When the reaction HI* → H* + I* on Rh(111) precovered with 1.9 (EtCp) per nm² (1.57 nm² cell) is calculated with rev-vdW-DF2 (remark: the saddle is mainly another motion than the bond's breaking), the I-H distance in the transition state (breaking bond) is 1.69 Å, the magnitude of the transition state's imaginary frequency (rigid slab) is 373 cm-1, the net Bader charge on the adsorbate in the transition state is 0.10 e and the zero-point correction to the forward barrier is -0.02 eV.